Calculated properties

| compound | symmetry | system | theory | result |
|---|---|---|---|---|
| CrAlFe$_{2}$O$_{6}$ | Pna2$_{1}$ | transition: Néel | r2SCAN linear response | Curie-Weiss temperature from linear response -930 K |
| La4Mn3AlSi4B12 | C222 | transition: Néel | r2SCAN linear response | Curie-Weiss temperature from linear response 792 K |
| BaCuO2 | P42/mmc | - | r2SCAN linear response | Curie-Weiss temperature from linear response -362 K; magnon velocity v$_{m}$ calculated by the linear-response method 192.9 km s⁻¹; mean-field Néel temperature T_N from linear-response theory 400 K |